{"compound": "tetragonal FeRbCsH4", "space_group": "I-4m2", "method": "LDA", "remark": "doubtful: it includes the strain energy of another functional's geometry", "enthalpy of mixing ΔH_mix from the I4/mmm end members Cs2FeH4 and Rb2FeH4 [meV atom⁻¹]": 6.107}